DFT results

V_N–F complex near the Si<sub>3</sub>N<sub>4</sub>/polar GaN interface, 1.4 Å into the GaN from interface 1, the Ga face, (0001), of GaN against Si3N4 by hybrid DFT (HSE06) (remark: one site in one model; this method missed its lab check) → isotropic Ga-69 hyperfine coupling constant of the atom with the largest spin density, charge state +1 1674.4 MHz